DFT results

compound; symmetry; system; method; remark; result
reaction MoO(NH₂)(g) → Mo(NH₂)(g) + O(g); -; -; r2SCAN-D4//ωB97X-D3(BJ); "not checked against measurements; a structure keeps a stray imaginary mode"; bond dissociation energy at 0 K 6.63 eV
Si nitride Si-N bond cleavage by OH⁻ (Si(OH)₃-NH₂ cluster, aqueous phase); -; 4 further explicit waters, etchant at 1 mol/L, an alternative to the lowest path found, associative path; r2SCAN-D4/SMD//B3LYP-D4; "this method missed its lab check; ωB97M-V's Si-N barriers are far below those from measured etch rates"; ΔG‡ at 25 °C (maximum rise in G from the reactants or any prior minimum) 52.1 kJ/mol
MgSiO₃ glass; -; reaction Si-O + NH3 → Si-NH2 + H-O of one molecule with one Si-O bond, at one 1.65 Å bond picked for a low transition state, with the attacked Si bonded to 4 O, and the leaving O to 1 Si and 2 Mg at angles of 93° and 113° to the bond, with the molecule beside it, before it reacts; r2SCAN+rVV10; "a learned potential made the glass; other bonds change too"; "q_Bader(attacked Si) 3.21 e; net atomic charge of the leaving O from Bader analysis -1.64 e; QTAIM charge of the molecule's N atom -1.41 e; Bader charge q(H) of the transferred atom 0.43 e"
gas-phase dissociative ionization e⁻ + Ru(Me-amd)(CO) → Ru(CO)⁺ + Me-amd + 2 e⁻; -; Me-amd: N,N'-dimethylacetamidinato; B2GP-PLYP-D3(BJ)//ωB97X-D3(BJ); not checked against measurements; 0 K thermochemical threshold energy 11.31 eV
amorphous mixed oxide of indium, gallium and zinc in the atomic proportions 4:2:3; -; In atom (bonded to 6 O at 2.10 to 2.32 Å) (the higher in coupling of 2 such), defect-free, quenched sample 5; LAK on r2SCAN geometries; "such values missed their lab check, which had only other elements; a learned potential made the glass"; ¹¹⁵In quadrupolar coupling constant C_Q -141 MHz
B3-type GaN with Sc at 25% cation-site occupancy; -; stress-free, one quasi-random Ga36Sc12N48 cell; r2SCAN+rVV10; not checked against measurements; relative energy with respect to the wurtzite phase 15.5 meV per formula unit
gaseous In(nPr); -; name: propylindium; ωB97M-V//ωB97X-D3(BJ); not checked against measurements; IE_ad 6.89 eV
pair of neutral N and V atoms in vacuum; -; lowest electronic state found, head-on collision, by centre-of-mass energy; scalar-relativistic PBE0; not checked against measurements; "minimum interatomic separation R_min in a collision at 1000 eV 0.3472 Å; minimum interatomic separation R_min in a collision at 3000 eV 0.2141 Å"
gaseous AlH2; -; name: aluminium dihydride; binary-encounter-Bethe (BEB) theory on Hartree-Fock orbitals with an ωB97M-V threshold; not checked against measurements; "Maxwellian EII rate coefficient at kT_e = 2 eV 5.4e-16 m³/s; Maxwellian EII rate coefficient at kT_e = 3 eV 2.9e-15 m³/s; Maxwellian EII rate coefficient at kT_e = 5 eV 1.3e-14 m³/s; Maxwellian EII rate coefficient at kT_e = 10 eV 4.9e-14 m³/s"
Al-terminated D022 Al3Ti(101) with a flat, clean surface; -; cut with its top layer 0.87 Å above the next (Al) layer, termination variant 1, primitive surface cell; LAK + Boltzmann transport; the same calculation in r2SCAN missed its lab check on pure metals; "non-specularity 1 − p of electron scattering (0 if specular) 0.357; current-direction-averaged slope of film resistivity versus inverse thickness per surface, thick-film limit 10.74 μΩ cm nm; thickness-normalized surface resistivity contribution, Δρ·t per surface, thick film, [010] current direction 10.13 μΩ cm nm; thickness-normalized surface resistivity contribution, Δρ·t per surface, thick film, [101̄] current direction 11.35 μΩ cm nm; diffuse fraction (1 − p) for the unrelaxed atomic positions, 0 for mirror-like reflection 0.388; dρ/d(1/t) per surface in the thick-film limit for specularity parameter p = 0 30.12 μΩ cm nm"
InGaZnO₄; #10; indium-site hafnium paired with the oxygen self-interstitial (Hf(In)–Oᵢ), Ga and Zn ordered in rows, charge +2, spin 1/2, on the In site with 6 O at a mean 2.19 Å, about Cs symmetry, nucleus: O with 1 O at 1.32 Å and 2 In at 2.26 to 2.27 Å, part of the defect, 1.32 Å from the atom with the most spin; r2SCAN on HSE06 geometries; in a test radical the isotropic part was over 25% off the all-electron value; "isotropic part of the ¹⁷O hyperfine tensor -50.6 MHz; b(¹⁷O) in A∥ = a + 2b -66.8 MHz"
Hf in place of one Al atom 4.7 Å below the Al(111) surface; -; -; RPBE on rescaled rev-vdW-DF2 geometries; the same calculation in rev-vdW-DF2 missed its lab check on pure metals; energy to replace one aluminum atom with hafnium using the elemental solids as reservoirs -1.07 eV
Li interstitial in a-La₂O₃; -; charge +1, mean over cells' lowest sites; r2SCAN; a learned potential made the glass; "Bader charge on the Li atom 0.88 e; spin moment of the whole cell (N↑ − N↓) 0 μ_B"
interstitial H₂ molecule in amorphous In-Ga-Zn oxide (In:Ga:Zn = 10:1:1); -; -; HSE06; "a learned potential made the glass; not checked against measurements"; "standard deviation across sites adjoining voids of the lowest barrier height ΔE‡ for one-step conversion of H₂ to M–H plus hydroxyl (net charge 0) 0.18 eV; std. dev. among sites neighboring voids of the lowest single-hop Ea for H₂ migration (charge 0) 0.23 eV"
reaction chain-C6* → CCCCC* + C* on Al/Co-terminated CoAl(110); -; chain-C6: a chain of bare carbon atoms; RPBE//rev-vdW-DF2; not checked against measurements; reaction energy with each species adsorbed separately 0.40 eV
Al-site Mo at the [11̄0] symmetric tilt Σ3 (111) grain boundary in CsCl-type NiAl; -; most stable site, one solute atom per 0.57 nm²; r2SCAN; -; "shortest Mo–Ni interatomic distance involving the solute 2.58 Å; shortest Mo–Al interatomic distance involving the solute 2.94 Å; Bader charge on the Mo solute atom 0.56 e; Hirshfeld magnetic moment on the Mo solute atom 0.00 μ_B; Voronoi polyhedral volume of the Mo solute atom 13.8 Å3"
CuTe2; Pa-3; r2SCAN structure; HSE06 + Boltzmann transport with a constant mean free path; the same calculation in r2SCAN missed its lab check; "1/(e·abs(mean RH)) at 295 K 3.36 ×10²² cm⁻³; ratio of Hall mobility to mean free path (in nm) at 295 K 0.959 cm2/V·s"
h-BN; -; boron-site ruthenium (RuB); HSE06; -; "ZPL position for hole capture by a center of charge -1 3.38 eV; reorganisation energy λ for hole capture by a centre of charge -1 0.82 eV; mean energy of the phonons coupled to hole capture by a centre of charge -1 89 meV; crossing-point barrier for nonradiative multiphonon hole capture by the center in charge state -1 2.02 eV; PL band maximum ħω_max for radiative capture of a VBM hole in charge state -1 2.57 eV; spectral width of the emission at T = 300 K (h⁺ capture, initial q = -1) 0.66 eV"
cleavage of hydrogen from surface-bound NH₃, with NH₂ and H both staying adsorbed, on θ-CuAl₂(001) terminated by aluminum; -; -; harmonic transition-state theory on optB88-vdW//rev-vdW-DF2; the same calculation in rev-vdW-DF2 missed its lab check on barriers; "log10 of the rate constant of the forward reaction in s⁻¹ at 200 °C 5.4; log10 of the rate constant of the forward reaction in s⁻¹ at 300 °C 6.7; log10 of the rate constant of the forward reaction in s⁻¹ at 400 °C 7.6; log10 of the backward rate constant in site⁻¹ s⁻¹ at 300 °C and unit coverages 1.7; log10 γ at 300 °C, γ = reaction probability per gas-surface collision -1.5"
dimerized Si(100)-(2×1) slab with one Si–OH and one Si–H bond per dimer (all Si–OH on the same side of the row); -; "band of the antisymmetric deformation of CH3 bonded to N (the higher in wavenumber of 2 such; 3 modes per cell) at the reacting site after the step O-H* + Hf(NEtMe)4 → O-Hf(NEtMe)3* + HNEtMe, 1.2 nm² cell"; PBEsol; "not checked against measurements; the product may have lower forms; rough, from few k-points"; infrared intensity per cell, sum of the two in-plane polarizations 30 km/mol
SiCl₂SiCl₃ on the silicon-terminated IrSi(011) surface, Miller index referred to axes b < a < c; -; -; rev-vdW-DF2; some starts fell apart, so it may be short-lived; "q_Bader(ads) -0.03 e; work function shift on adsorption at 1 adsorbate per 1.57 nm² 0.07 eV; ω_max of the adsorbate (harmonic) 554 cm⁻¹"
a 5-layer stack of MoSe2 in AbA CaC AbA CaC AbA stacking; -; sites lettered from the bottom, anions in capitals; r2SCAN+rVV10; not checked against measurements; "change in average atomic-site electrostatic potential from layer 1 to layer 2 (numbered from the bottom up) 53.9 mV; interlayer charge transfer (electrons moving from layer 1 up to layer 2) -1.58 ×10¹² cm⁻²; change in average atomic-site electrostatic potential from layer 2 to layer 3 (numbered from the bottom up) -45.7 mV; interlayer charge transfer (electrons moving from layer 2 up to layer 3) 1.54 ×10¹² cm⁻²; change in average atomic-site electrostatic potential from layer 3 to layer 4 (numbered from the bottom up) 45.7 mV; interlayer charge transfer (electrons moving from layer 3 up to layer 4) -1.54 ×10¹² cm⁻²"
gas-phase reaction In(OtBu)3 + NH3 → In(NH2)(OtBu)2 + tBuOH; -; -; transition-state theory on PBE0-D3(BJ); "not checked against measurements; the saddle lies below the separated products; the reactants first form a complex; the barrier from the reactants' complex may be much higher"; "log10 k_eff (s⁻¹) per molecule at 100 Pa co-reactant pressure and 300 °C 6.2; log10 k_eff (s⁻¹) per molecule at 100 Pa co-reactant pressure and 400 °C 5.7"
gaseous B(vinyl)3; -; name: trivinylborane; ωB97M-V//ωB97X-D3(BJ); -; "C 2p character of the orbital vacated on vertical ionization 97 %; hole-orbital RMS radius (vertical ionisation) 2.2 Å"